Simulation summary

## orthorhombic TiPt2Cu intermetallic in Pmmn
r2SCAN meta-GGA results
wavelength of the dip in R(λ): 420 nm
reflectance at the dip: 52 %

## monoclinic lithium cerium yttrium sulfide (Li3CeY2S6) in C2/m
r2SCAN meta-GGA results
electron effective mass m*: 0.61 m_0

## hexagonal ErCo3Ga2 intermetallic in P6/mmm
r2SCAN meta-GGA results
cell volume per atom: 14.6 A^3/atom

## monoclinic iron vanadium sulfide (Fe2VS3) in P2_1/m
r2SCAN+rVV10 results
linear pressure coefficient of E_g: -36.8 meV/GPa
calculated volume deformation potential of the band gap a_V: 1.03 eV
calculated direct band gap deformation potential ∂E_g,dir/∂ln V: 1.03 eV
logarithmic volume derivative of the magnetic moment: 0.27
inverse volume compressibility: 28.0 GPa

## monoclinic gold scandium tin telluride (AuScSnTe3) in P2_1/m
r2SCAN+rVV10 results
mean Au Bader volume: 23.9 Å³
mean Sc Bader volume: 11.7 Å³
mean Sn Bader volume: 25.4 Å³
mean Te Bader volume: 35.3 Å³

## Rb3K3PbI8 in R-3m
r2SCAN+rVV10 results
mean atoms-in-molecules (AIM) charge on Rb: 0.82 e
mean atoms-in-molecules (AIM) charge on K: 0.83 e
mean atoms-in-molecules (AIM) charge on Pb: 1.02 e
mean atoms-in-molecules (AIM) charge on I: -0.75 e

## tetragonal ScMgRh2 intermetallic in P4/mmm
r2SCAN meta-GGA results
plasma frequency ω_p: 5.59 eV
Fermi-surface rms average of v_F: 7.17 ×10⁵ m/s
ρ·λ: 11.7 ×10⁻¹⁶ Ω m²
minimum plasma energy ħω_p: 5.39 eV
largest principal value of ω_p: 5.97 eV
resistivity × MFP along the best axis: 10.4 ×10⁻¹⁶ Ω m²

## triclinic strontium manganese neptunium oxide (SrMnNpO5) in P-1
r2SCAN+U results
electron effective mass along the c axis: 1.3 m_0
effective mass of electrons (17° from the normal to the a–c plane): 4.7 m_0
electron eff. mass (7° off the (100) normal): 27 m_0

## monoclinic tantalum selenide (TaSe2) in C2/m
r2SCAN+rVV10 results
m_h* (∥ b): 0.52 m_0
hole mass 8° off the bc-plane normal: 0.69 m_0
hole effective mass m_h* at 8° from [001]: 5.2 m_0

## tetragonal lanthanum palladium zinc antimonide (La2Pd4ZnSb3) in P-4m2
r2SCAN meta-GGA results
PDOS(E_F) of lanthanum 5d orbitals per eV per atom of La: 0.73
PDOS(E_F) of lanthanum 4f orbitals per eV per atom of La: 0.11
PDOS(E_F) of palladium 4d orbitals per eV per atom of Pd: 0.21
PDOS(E_F) of zinc 3d orbitals per eV per atom of Zn: 0.007
PDOS(E_F) of antimony 5s orbitals per eV per atom of Sb: 0.027
PDOS(E_F) of antimony 5p orbitals per eV per atom of Sb: 0.34

## tetragonal SrCuAuSn2 intermetallic in I-4m2
r2SCAN meta-GGA results
wavelength of the dip in R(λ): 700 nm
reflectance at the dip: 38 %

## tetragonal lanthanum titanium iridium germanide (La2TiIr4Ge3) in P-4m2
r2SCAN meta-GGA results
CIE 1976 lightness: 74
a* value: -1
b* (CIELAB color): -2
chroma (C*_ab): 2